We ran transition-state theory on optB88-vdW//r²SCAN+rVV10 (no better than guessing on published processes) on the initial uptake of MoF6 with no inhibitor on Si0.5Ge0.5(100), with OH on each dimer's Si and H on its Ge, on alternate sides of the row versus amorphous Si3N4 with 4.3 NH2 and 4.3 NH per nm² (precursor at 10 Pa) (remark: r2SCAN+rVV10 missed its lab check on sticking probabilities; first steps on ideal surfaces, not a film's selectivity; one patch of a glass that a learned potential made; the limits are for a further step that takes 1 s or no time; the slab has a lower form; this approach missed its lab check on selectivity) and found that its lower limit of log10 of the uptake rate on hydroxylated SiGe over that on Si3N4 (550 °C) is -0.1 and its upper limit of log10 of the uptake rate on hydroxylated SiGe over that on Si3N4 (550 °C) is 0.9. When HfCl4 adsorbed on a full inhibitor layer of (dimethylamino)trimethylsilane (bound by SiMe3(NMe2) + H* → SiC3H9* + C2H7N; 3.3 per nm²) on Si$_{0.5}$Ge$_{0.5}$(100) surface in which each Si–Ge dimer has OH on Si and H on Ge, with the OH alternating between the two sides of the row (1.22 nm² cell, gas at 10 Pa) is calculated with transition-state theory on r²SCAN+rVV10 (remark: not checked against measurements; one random arrangement of the alloy; with estimated vibrations), the log10 of the equilibrium fractional coverage by the intact molecule at 250 °C, ignoring reactions is -10.0. We ran r²SCAN+rVV10 on bis(cyclopentadienyl)nickel adsorbed on a full inhibitor layer of (dimethylamino)trimethylsilane (bound by SiMe3(NMe2) → SiC5H14N* + ½ H2; 1.9 per nm²) on bare Ru(0001) slab (1.57 nm² cell) (remark: not checked against measurements) and found that its adsorption energy of the intact molecule, negative when bound is -0.52 eV. We ran r²SCAN+rVV10 on tricarbonyl(trimethylenemethane)ruthenium adsorbed on bare amorphous Al$_{2}$O$_{3}$ surface (1.11 nm² cell) (remark: one patch of a glass that a learned potential made; the adsorbed molecule has a nearly broken bond) and found that its μ$_{cell}$(after adsorption) − μ$_{cell}$(before adsorption), positive for the positive end outward is 0.53 e Å, its ZPE correction to E$_{ads}$ is 0.01 eV and its molar entropy of adsorption (harmonic) at 250 °C and 1 bar is -195 J/(mol K). We ran transition-state theory on rev-vdW-DF2//r²SCAN+rVV10 on the reaction [C4H10Si]H* + MoO2Cl2 → [C4H10Si]MoO2Cl* + HCl at a full inhibitor layer of butylsilane (bound by SiH3(nBu) → SiC4H11* + ½ H2; 5.6 per nm²) on clean TiN (100) facet (1.78 nm² cell, gas at 10 Pa) (remark: not checked against measurements; from a constrained structure, not a true saddle; the reference layer relaxed to a lower form; the top may be a constrained point on the way into the layer; with estimated vibrations) and found that its lg(k/s⁻¹) for the reaction starting from the adsorbed state, 400 °C is -12.2. When the reaction Si-H* + Hf(MeCp)2Me(OMe) → Si-Hf(MeCp)2(OMe)* + CH4 (Hf(MeCp)2Me(OMe) = methoxo(methyl)bis(methylcyclopentadienyl)hafnium) on Si(100)-(2×1), with one NH2 and one H on each dimer, and every NH2 on the same side of the row (1.18 nm² cell) is calculated with HSE06-D3(BJ)//r²SCAN+rVV10 (remark: r2SCAN+rVV10 missed its lab check on barriers; crowded by its periodic images), the barrier height measured from the adsorbed state is 1.46 eV. We ran HSE06-D3(BJ)//r²SCAN+rVV10 on ZrCl4 adsorbed on a full inhibitor layer of (dimethylamino)trimethylsilane (bound by SiMe3(NMe2) + H* → SiC3H9* + C2H7N; 2.5 per nm²) on amorphous HfO2 with 6.7 OH per nm² (1.19 nm² cell) (remark: not checked against measurements; one patch of a glass that a learned potential made) and found that its adsorption energy of the intact molecule, negative when bound is -1.48 eV. When TiBr4 adsorbed on a full inhibitor layer of butanethiol (bound by BuSH → C4H9S* + ½ H2; 6.1 per nm²) on bare Cu(111) slab (1.48 nm² cell, gas at 10 Pa) is calculated with transition-state theory on rev-vdW-DF2//r²SCAN+rVV10 (remark: not checked against measurements; with estimated vibrations), the log10 of the equilibrium fractional coverage by the intact molecule at 400 °C, ignoring reactions is -10.0. When the reaction O-[C3H9Si]* + Mo(MeCp)(CO)2(NO) → O-Mo(CO)2(NO)* + [C3H9Si]MeCp (Mo(MeCp)(CO)2(NO) = dicarbonyl(methylcyclopentadienyl)(nitrosyl)molybdenum) at a full inhibitor layer of (dimethylamino)trimethylsilane (bound by SiMe3(NMe2) + H* → SiC3H9* + C2H7N; 2.8 per nm²) on amorphous SiO2 with 4.1 OH per nm² (1.45 nm² cell, gas at 10 Pa) is calculated with transition-state theory on HSE06-D3(BJ)//r²SCAN+rVV10 (remark: not checked against measurements; from a constrained structure, not a true saddle; one patch of a glass that a learned potential made; the final products' energy is unknown; the slab has a lower form; with estimated vibrations), the log₁₀ of the net reaction rate per surface site (s⁻¹) at 150 °C, side reactions ignored is -46.9, the log₁₀ of the net reaction rate per surface site (s⁻¹) at 250 °C, side reactions ignored is -38.1 and the log₁₀ of the net reaction rate per surface site (s⁻¹) at 350 °C, side reactions ignored is -32.2. We ran transition-state theory on r²SCAN+rVV10 on the reaction O-H* + Ru(tmm)(CO)3 → O-Ru(CO)3(tmm·H)* (Ru(tmm)(CO)3 = tricarbonyl(trimethylenemethane)ruthenium) at a full inhibitor layer of (dimethylamino)trimethylsilane (bound by SiMe3(NMe2) + H* → SiC3H9* + C2H7N; 2.5 per nm²) on amorphous-like RuO$_{2}$ layer on Ru(0001) with 3.8 surface OH per nm² (modelling Ru's native oxide) (1.57 nm² cell, gas at 10 Pa) (remark: not checked against measurements; a surface atom is drawn up, over an unknown barrier; from a constrained structure, not a true saddle; one patch of a glass that a learned potential made; the product can fall back, so it assumes a further step that takes 1 s; the true top may be higher; with estimated vibrations) and found that its log₁₀ of the net reaction rate per surface site (s⁻¹) at 150 °C, side reactions ignored is -25.1. We ran r²SCAN+rVV10 on the reaction MoCl5 → MoCl4* + Cl* at a full inhibitor layer of butanethiol (bound by BuSH → C4H9S* + ½ H2; 5.0 per nm²) on O-precovered Mo(110) (θ = 0.5 ML, threefold hollows, 2×1 structure) (1.82 nm² cell) (remark: not checked against measurements; from a constrained structure, not a true saddle) and found that its transition-state energy relative to the separated reactants is 0.88 eV. We ran transition-state theory on HSE06-D3(BJ)//r²SCAN+rVV10 (no better than guessing on published processes) on the initial uptake of RuO4 with no inhibitor on Si(100)-(2×1), with one NH2 and one H on each dimer, and every NH2 on the same side of the row versus amorphous SiO2 with 4.1 OH per nm² (precursor at 10 Pa) (remark: r2SCAN+rVV10 missed its lab check on sticking probabilities; first steps on ideal surfaces, not a film's selectivity; one patch of a glass that a learned potential made; the limits are for a further step that takes 1 s or no time; the slab has a lower form; this approach missed its lab check on selectivity) and found that its lower limit of log10 of the uptake rate on nitrided Si over that on SiO$_{2}$ at 150 °C is 13.3, its lower limit of log10 of the uptake rate on nitrided Si over that on SiO$_{2}$ at 250 °C is 11.6, its lower limit of log10 of the uptake rate on nitrided Si over that on SiO$_{2}$ at 350 °C is 10.3, its upper estimate of log10 of the uptake rate on nitrided Si relative to that on SiO$_{2}$ at 150 °C is 25.0, its upper estimate of log10 of the uptake rate on nitrided Si relative to that on SiO$_{2}$ at 250 °C is 23.3 and its upper estimate of log10 of the uptake rate on nitrided Si relative to that on SiO$_{2}$ at 350 °C is 22.1. We ran r²SCAN+rVV10 on the reaction HfCl4 → HfCl3* + Cl* at a full inhibitor layer of (dimethylamino)trimethylsilane (bound by SiMe3(NMe2) + H* → SiC3H9* + C2H7N; 2.8 per nm²), less one molecule per cell, on hydroxylated wz-ZnO(0001) slab with a bridging OH surface density of 5.6 nm⁻² (1.44 nm² cell) (remark: the polar slab has an unscreened field) and found that its Bader charge on the reacting Zn atom in the transition state is 1.27 e, its Bader charge on the reacting O atom in the transition state is -1.31 e, its Bader charge on the reacting Hf atom in the transition state is 2.57 e and its Bader charge on the reacting Cl atom in the transition state is -0.68 e. We ran transition-state theory on rev-vdW-DF2//r²SCAN+rVV10 on the reaction Ru(cymene)(chd·H)* + H2 → RuH(cymene)(chd·H)* + H* (with that H on an atom that held the fragment) on β-Si3N4(0001) with 6.0 OH and 6.0 NH per nm², carrying the product of O-H* + Ru(cymene)(chd) → O-Ru(cymene)(chd·H)* (1.50 nm² cell, gas at 10 Pa) (remark: not checked against measurements; a lower path may exist; the slab has a lower form; with estimated vibrations) and found that its lg(k/s⁻¹) for the reaction starting from the adsorbed state, 250 °C is 2.8. When the reaction O-H* + Ru(EtCp)2 → O-Ru(EtCp)* + EtCpH (Ru(EtCp)2 = bis(ethylcyclopentadienyl)ruthenium) on hydroxyl-covered hexagonal La$_{2}$O$_{3}$(0001) (OH coverage 10.0 nm⁻²) (1.20 nm² cell, gas at 10 Pa) is calculated with transition-state theory on optB88-vdW//r²SCAN+rVV10 (remark: r2SCAN+rVV10 missed its lab check on sticking probabilities; the slab has a lower form; the surface has many forms, and lower ones may exist), the log₁₀ of the net reaction rate per surface site (s⁻¹) at 150 °C, side reactions ignored is -14.0, the log₁₀ of the net reaction rate per surface site (s⁻¹) at 250 °C, side reactions ignored is -11.6, the log₁₀ of the net reaction rate per surface site (s⁻¹) at 350 °C, side reactions ignored is -10.0 and the log₁₀ of the net reaction rate per surface site (s⁻¹) at 450 °C, side reactions ignored is -8.8. When H2 adsorbed on amorphous MoO3 with 4.1 OH per nm² (a model of molybdenum's native oxide), carrying the product of Mo(cht)(CO)3 → Mo(cht)(CO)2* + CO (1.46 nm² cell, gas at 10 Pa) is calculated with transition-state theory on r²SCAN+rVV10 (remark: not checked against measurements; one patch of a glass that a learned potential made; the precursor's own reaction is doubtful; the reference surface relaxed to a lower form), the log10 of the equilibrium fractional coverage by the intact molecule at 250 °C, ignoring reactions is -5.6.